{"compound": "TlCu4Se3", "space_group": "P4/mmm", "method": "r²SCAN", "optical absorption per unit volume of a small spherical particle in water between 400 and 700 nm [μm²/μm³]": 8.9, "optical absorption per unit volume of a small spherical particle in water between 700 and 1350 nm [μm²/μm³]": 6.5}
{"compound": "SrLa2SnN", "space_group": "P4/mmm", "method": "r2SCAN+rVV10", "optical absorption per unit volume of a small spherical particle in water between 400 and 700 nm [μm²/μm³]": 14, "optical absorption per unit volume of a small spherical particle in water between 700 and 1350 nm [μm²/μm³]": 8.9}
{"compound": "Rh2NiSi", "space_group": "Fm-3m", "method": "r²SCAN", "optical absorption per unit volume of a small spherical particle in water between 400 and 700 nm [μm²/μm³]": 13, "optical absorption per unit volume of a small spherical particle in water between 700 and 1350 nm [μm²/μm³]": 4.2}
{"compound": "PaCuGe", "space_group": "P-6m2", "method": "r²SCAN", "optical absorption per unit volume of a small spherical particle in water between 400 and 700 nm [μm²/μm³]": 16, "optical absorption per unit volume of a small spherical particle in water between 700 and 1350 nm [μm²/μm³]": 4.8}
{"compound": "Zr3CN2", "space_group": "P-3m1", "method": "r²SCAN", "optical absorption per unit volume of a small spherical particle in water between 400 and 700 nm [μm²/μm³]": 40, "optical absorption per unit volume of a small spherical particle in water between 700 and 1350 nm [μm²/μm³]": 2.4}
{"compound": "La2Pd3Sn4Ge", "space_group": "P-4m2", "method": "r²SCAN", "optical absorption per unit volume of a small spherical particle in water between 400 and 700 nm [μm²/μm³]": 17, "optical absorption per unit volume of a small spherical particle in water between 700 and 1350 nm [μm²/μm³]": 5.7}
{"compound": "Pd6Si2B", "space_group": "P-62m", "method": "r²SCAN", "optical absorption per unit volume of a small spherical particle in water between 400 and 700 nm [μm²/μm³]": 14, "optical absorption per unit volume of a small spherical particle in water between 700 and 1350 nm [μm²/μm³]": 9.0}
{"compound": "EuYTl2", "space_group": "P4/mmm", "method": "r²SCAN", "optical absorption per unit volume of a small spherical particle in water between 400 and 700 nm [μm²/μm³]": 19, "optical absorption per unit volume of a small spherical particle in water between 700 and 1350 nm [μm²/μm³]": 5.3}
{"compound": "ScNb2Pd9", "space_group": "I4/mmm", "method": "r²SCAN", "optical absorption per unit volume of a small spherical particle in water between 400 and 700 nm [μm²/μm³]": 7.5, "optical absorption per unit volume of a small spherical particle in water between 700 and 1350 nm [μm²/μm³]": 3.4}
{"compound": "SrMgPd2Ga2", "space_group": "P-3m1", "method": "r²SCAN", "optical absorption per unit volume of a small spherical particle in water between 400 and 700 nm [μm²/μm³]": 34, "optical absorption per unit volume of a small spherical particle in water between 700 and 1350 nm [μm²/μm³]": 2.7}
{"compound": "Rh2Zn2Si", "space_group": "P4/mbm", "method": "r²SCAN", "optical absorption per unit volume of a small spherical particle in water between 400 and 700 nm [μm²/μm³]": 18, "optical absorption per unit volume of a small spherical particle in water between 700 and 1350 nm [μm²/μm³]": 6.4}
{"compound": "tricopper silicide", "space_group": "Pm-3m", "method": "r²SCAN", "optical absorption per unit volume of a small spherical particle in water between 400 and 700 nm [μm²/μm³]": 27, "optical absorption per unit volume of a small spherical particle in water between 700 and 1350 nm [μm²/μm³]": 3.0}
{"compound": "HfZr2As2", "space_group": "P4/mbm", "method": "r²SCAN", "optical absorption per unit volume of a small spherical particle in water between 400 and 700 nm [μm²/μm³]": 15, "optical absorption per unit volume of a small spherical particle in water between 700 and 1350 nm [μm²/μm³]": 5.3}
{"compound": "YCu4In6", "space_group": "I-42m", "method": "r²SCAN", "optical absorption per unit volume of a small spherical particle in water between 400 and 700 nm [μm²/μm³]": 11, "optical absorption per unit volume of a small spherical particle in water between 700 and 1350 nm [μm²/μm³]": 3.5}
{"compound": "CaBi2Cu2O4Se2", "space_group": "I4/mmm", "method": "r2SCAN+rVV10", "optical absorption per unit volume of a small spherical particle in water between 400 and 700 nm [μm²/μm³]": 6.9, "optical absorption per unit volume of a small spherical particle in water between 700 and 1350 nm [μm²/μm³]": 20}
{"compound": "Zr3AgO", "space_group": "Pm-3m", "method": "r²SCAN", "optical absorption per unit volume of a small spherical particle in water between 400 and 700 nm [μm²/μm³]": 16, "optical absorption per unit volume of a small spherical particle in water between 700 and 1350 nm [μm²/μm³]": 6.1}
{"compound": "LaAu4As", "space_group": "F-43m", "method": "r²SCAN", "optical absorption per unit volume of a small spherical particle in water between 400 and 700 nm [μm²/μm³]": 13, "optical absorption per unit volume of a small spherical particle in water between 700 and 1350 nm [μm²/μm³]": 2.8}
{"compound": "IrSb", "space_group": "P63/mmc", "method": "r²SCAN", "optical absorption per unit volume of a small spherical particle in water between 400 and 700 nm [μm²/μm³]": 22, "optical absorption per unit volume of a small spherical particle in water between 700 and 1350 nm [μm²/μm³]": 6.6}
{"compound": "Sr3Ag2As4", "space_group": "C2/m", "method": "r2SCAN+rVV10", "optical absorption per unit volume of a small spherical particle in water between 400 and 700 nm [μm²/μm³]": 13, "optical absorption per unit volume of a small spherical particle in water between 700 and 1350 nm [μm²/μm³]": 5.9}
{"compound": "CaYSi4", "space_group": "Immm", "method": "r²SCAN", "optical absorption per unit volume of a small spherical particle in water between 400 and 700 nm [μm²/μm³]": 19, "optical absorption per unit volume of a small spherical particle in water between 700 and 1350 nm [μm²/μm³]": 4.0}
{"compound": "Pt4B", "space_group": "Ccce", "method": "r²SCAN", "optical absorption per unit volume of a small spherical particle in water between 400 and 700 nm [μm²/μm³]": 21, "optical absorption per unit volume of a small spherical particle in water between 700 and 1350 nm [μm²/μm³]": 4.5}
{"compound": "LiY4Se5", "space_group": "I4/m", "method": "r²SCAN", "optical absorption per unit volume of a small spherical particle in water between 400 and 700 nm [μm²/μm³]": 23, "optical absorption per unit volume of a small spherical particle in water between 700 and 1350 nm [μm²/μm³]": 21}
{"compound": "BaPd3Si2", "space_group": "C2/m", "method": "r²SCAN", "optical absorption per unit volume of a small spherical particle in water between 400 and 700 nm [μm²/μm³]": 28, "optical absorption per unit volume of a small spherical particle in water between 700 and 1350 nm [μm²/μm³]": 5.3}
{"compound": "CaNiCuGe2", "space_group": "I-4m2", "method": "r²SCAN", "optical absorption per unit volume of a small spherical particle in water between 400 and 700 nm [μm²/μm³]": 20, "optical absorption per unit volume of a small spherical particle in water between 700 and 1350 nm [μm²/μm³]": 8.8}